| Compound | Space group | Method | Result |
|---|---|---|---|
| Nb2VAu2 | I4/mmm | PET-OMAD-S (machine-learned potential) | G_Hill 48.03 GPa; E_Hill 132.7 GPa; stiffness matrix element C11 247.8 GPa; stiffness matrix element C12 161.1 GPa; stiffness matrix element C13 150.0 GPa; stiffness matrix element C33 255.1 GPa |
| CdPbS2 | C2/m | rev-vdW-DF2 | G_Hill 27.35 GPa; E_Hill 71.22 GPa; isotropic Poisson ratio (VRH) 0.302; polycrystalline longitudinal sound velocity 3.816 km/s; transverse sound velocity v_t of the polycrystalline aggregate 2.032 km/s; Debye temperature from elastic constants 234.2 K |